DFT results

Q: What does transition-state theory on HSE06-D3(BJ)//r2SCAN+rVV10 give for the reaction Si-H* + MoOCl4 → Si-Cl* + MoHOCl3 on α-cristobalite SiO$_{2}$(101) surface with 4.9 Si-H groups per nm² (1.63 nm² cell, gas at 10 Pa) (remark: r2SCAN+rVV10 missed its lab check on sticking probabilities)?
A: The Arrhenius activation energy of the reaction from the adsorbed state (250 °C) is 1.11 eV, the log10 of the rate constant of the reaction from the adsorbed state in s⁻¹ (250 °C) is 1.5, the log10 of the reverse rate constant in s⁻¹ (250 °C) is -1.8 and the log10 of the reaction probability per collision (250 °C) is -9.7.